* ordered EuS0.5Te0.5 (P4/mmm, tetragonal): DFT (PBE) (remark: doubtful) average DOS within approximately ±0.2 eV of the Fermi level 0.646 states/eV per atom, spin polarization around the Fermi energy 81.86 %
* MoSnS4 (Cmmm): DFT (r2SCAN) average DOS within approximately ±0.2 eV of the Fermi level 0.485 states/eV per atom
* Ti2Ga2SnGe (P4mm), -2.4% biaxial strain in the (001) plane: DFT (PBE) average DOS within approximately ±0.2 eV of the Fermi level 0.548 states/eV per atom
* NbTi2Si6 (C222, orthorhombic), uniaxially strained by +1.5% along [010], zero transverse strain: DFT (PBEsol) average DOS within approximately ±0.2 eV of the Fermi level 0.313 states/eV per atom
* AsTe (Fm-3m, cubic), under biaxial strain of +1% in the (001) plane, other dimensions fixed: rev-vdW-DF2 average DOS within approximately ±0.2 eV of the Fermi level 0.588 states/eV per atom, average electron speed at the Fermi level 14.13 10⁵ m/s, E_strained − E_unstrained 2.665 meV atom⁻¹, average in-plane stress (tensile positive) 1.535 GPa
* Ni4InGe (P-6m2, hexagonal): revTPSS average DOS within approximately ±0.2 eV of the Fermi level 0.623 states/eV per atom
* Ti2Ta2Ru5Al (Amm2, orthorhombic), uniaxially strained by +2% along [001], zero transverse strain: DFT (r2SCAN) (remark: doubtful) average DOS within approximately ±0.2 eV of the Fermi level 0.314 states/eV per atom
* BiSbO2Te2 (Cmmm), at 1.5 GPa: PBE+D4 average DOS within approximately ±0.2 eV of the Fermi level 0.352 states/eV per atom
* ordered NbAs0.25P0.75 (Pmm2, orthorhombic), under biaxial strain of +1% in the (001) plane: DFT (r2SCAN) average DOS within approximately ±0.2 eV of the Fermi level 0.127 states/eV per atom, E_strained − E_unstrained 3.559 meV atom⁻¹, average in-plane stress (tensile positive) 3.612 GPa
* Al3Ge (P63/mmc): DFT (r2SCAN) average DOS within approximately ±0.2 eV of the Fermi level 0.426 states/eV per atom
* HfMoCN (P3m1, trigonal), under biaxial strain of -2% in the (0001) plane: LAK average DOS within approximately ±0.2 eV of the Fermi level 0.349 states/eV per atom, average electron speed at the Fermi level 3.684 10⁵ m/s
* PtReSe4 (P2/m, monoclinic): DFT (LDA) average DOS within approximately ±0.2 eV of the Fermi level 0.601 states/eV per atom
* PbZnSSe (P4/mmm, tetragonal), at a pressure of 6 GPa: r2SCAN+D3(BJ) average DOS within approximately ±0.2 eV of the Fermi level 0.182 states/eV per atom, average electron speed at the Fermi level 8.026 10⁵ m/s
* Pb2Ge2Se3Te3 (Cm, monoclinic): DFT (PBE) average DOS within approximately ±0.2 eV of the Fermi level 0.476 states/eV per atom
* Ti2CSi (R-3m), +0.75% biaxial strain in the (10-10) plane: RPBE average DOS within approximately ±0.2 eV of the Fermi level 0.525 states/eV per atom, average electron speed at the Fermi level 3.774 10⁵ m/s, E_strained − E_unstrained 1.630 meV atom⁻¹, average in-plane stress (tensile positive) 2.268 GPa
* Nb2Cr2CN (P4mm), +3% uniaxial strain along [100]: r2SCAN+rVV10 average DOS within approximately ±0.2 eV of the Fermi level 0.439 states/eV per atom
* BaFe2PbO6 (P4/mmm, tetragonal): RPBE (remark: doubtful) average DOS within approximately ±0.2 eV of the Fermi level 0.226 states/eV per atom, spin polarization around the Fermi energy -15.06 %
* FeCo4 (I4/mmm, tetragonal), uniaxial [100] strain of +2%: DFT (PBE) average DOS within approximately ±0.2 eV of the Fermi level 0.931 states/eV per atom, spin polarization around the Fermi energy -65.34 %, maximum site-projected spin moment 2.549 μB
* ZrCrN2 (P4/mmm): DFT (PBEsol) average DOS within approximately ±0.2 eV of the Fermi level 0.350 states/eV per atom, average electron speed at the Fermi level 5.841 10⁵ m/s, spin polarization around the Fermi energy 15.49 %, maximum site-projected spin moment 2.540 μB
* nickeline (NiAs) (P63/mmc): DFT (LDA) average DOS within approximately ±0.2 eV of the Fermi level 0.545 states/eV per atom, average electron speed at the Fermi level 5.570 10⁵ m/s
* Sr2CdFeO4 (I4/mmm): DFT (PBEsol) (remark: doubtful) average DOS within approximately ±0.2 eV of the Fermi level 0.460 states/eV per atom, spin polarization around the Fermi energy -60.52 %
* Mo3Cr3Si2 (R32, rhombohedral): DFT (PBE) average DOS within approximately ±0.2 eV of the Fermi level 0.659 states/eV per atom
* PtAu (P-6m2, hexagonal), uniaxial [0001] strain of +1%: MS2 average DOS within approximately ±0.2 eV of the Fermi level 0.495 states/eV per atom, average electron speed at the Fermi level 7.482 10⁵ m/s, E_strained − E_unstrained 1.165 meV atom⁻¹, axial stress under uniaxial loading (tensile positive) 2.144 GPa
* FeCoNi2 (Pmm2, orthorhombic): DFT (LDA) average DOS within approximately ±0.2 eV of the Fermi level 1.101 states/eV per atom, average electron speed at the Fermi level 2.503 10⁵ m/s, spin polarization around the Fermi energy -65.42 %, maximum site-projected spin moment 2.569 μB
* Mg2Ag3In3 (P-6m2, hexagonal), under biaxial strain of +1.2% in the (0001) plane: DFT (PBEsol) average DOS within approximately ±0.2 eV of the Fermi level 0.299 states/eV per atom
* Pb2ZrNbO6 (P4/mmm, tetragonal), at a pressure of 5 GPa: DFT (PBEsol) average DOS within approximately ±0.2 eV of the Fermi level 0.346 states/eV per atom
* Hg3SeTe2 (C222), on the lattice of Cd3SeTe2: DFT (r2SCAN) average DOS within approximately ±0.2 eV of the Fermi level 0.023 states/eV per atom
* beta-V2N (P-31m, trigonal), uniaxially strained by +1% along [11-20], zero transverse strain: DFT (PBEsol) average DOS within approximately ±0.2 eV of the Fermi level 0.560 states/eV per atom, E_strained − E_unstrained 1.412 meV atom⁻¹, axial stress under uniaxial loading (tensile positive) 4.654 GPa
* BiSbSe3 (Immm, orthorhombic): DFT (PBE) average DOS within approximately ±0.2 eV of the Fermi level 0.580 states/eV per atom
* NbZrS2Te2 (P-6m2): optB88-vdW average DOS within approximately ±0.2 eV of the Fermi level 0.972 states/eV per atom
* ordered Zr0.5Ti0.5Se2 (I-4m2, tetragonal), under biaxial strain of +3% in the (001) plane: revPBE (remark: doubtful) average DOS within approximately ±0.2 eV of the Fermi level 0.184 states/eV per atom
* SbB3N4 (Imm2): PBE+D3 average DOS within approximately ±0.2 eV of the Fermi level 0.208 states/eV per atom